Formula  Space group  Method  Remark  Formation energy referenced to the Pm phases of NbPtS₃Se and TaPtS₃Se [meV per atom]
TaNbPt₂S₆Se₂  Cm, #8  rev-vdW-DF2  doubtful: it includes the strain energy of another functional's geometry  -0.229